DFT results

## orthorhombic Zn5Ir6Al in Immm, No. 71
GGA-PBEsol results
bulk modulus: 239 GPa

## orthorhombic PbMgSe2 in Pmmn, No. 59
r2SCAN+rVV10 results
bulk modulus: 25 GPa